Simulation summary

| crystal | case | theory | remark | result |
|---|---|---|---|---|
| bare Rh(111) slab | surface Rh atom (bonded to 9 Rh, and to O of the adsorbate; 0.1 Å above the adsorbate-free surface's top heavy atom) beside intact adsorbed MeOH, adsorbed at an areal density of 1.01/nm² | r²SCAN ΔSCF on r²SCAN+rVV10 geometries | - | Rh 3d5/2 binding energy (referenced to the Fermi level, calibrated to one measured line) 307.05 eV; XPS chemical shift of Rh 3d5/2 from the substrate component -0.17 eV; ΔBE_initial(Rh 3d5/2) vs. substrate peak -0.24 eV; final-state relaxation term in BE(Rh 3d5/2) − BE(substrate Rh 3d5/2) 0.07 eV |
| a single Cu adatom at a B step (with a triangular microfacet) of Pt(111) | - | transition-state theory on RPBE with PBEsol's prefactor | the same calculation in r2SCAN+rVV10 missed its lab check on barriers; the program warned about an electronic state; only a scale, as the barrier is under 3 kT | single-path rate of terrace migration by hopping at 400 °C 1.7e+11 s⁻¹ |
| bare (100)-oriented silicon surface with asymmetric dimers in a primitive (2×2) pattern | C atom (bonded to H and C, and to Si of the surface; one of 2 alike) of intact adsorbed C2H2, adsorbed at an areal density of 0.85/nm² | HSE06 ΔSCF on r²SCAN+rVV10 geometries | not checked against measurements; less sure, as electrons probably drifted into a level that the hole pulls down | C 1s core-electron binding energy shift (ΔCEBE) from the C with bonded neighbours H and C in C₂H₂ vapour -2.58 eV |
| methylated a-SiO₂ representing SiOCH, with surface densities of 2.8 nm⁻² for Si-CH₃ and 1.4 nm⁻² for OH | inhibitor layer of butyltrihydroxysilane (bound by Si(nBu)(OH)3 → SiC4H11O3* + H*, opening a bond of the surface), slab cell with a surface area of 1.45 nm² | r²SCAN+rVV10 | this method missed its lab check on layers' densities and losses; one patch of a glass that a learned potential made; the slab may have a lower form | ΔE per molecule added, θ = 0 → 0.7 nm⁻² -1.63 eV; ΔE per molecule added, θ = 0.7 → 1.4 nm⁻² -1.92 eV; ΔE per molecule added, θ = 1.4 → 2.1 nm⁻² -1.58 eV; ΔE per molecule added, θ = 2.1 → 2.8 nm⁻² -1.50 eV |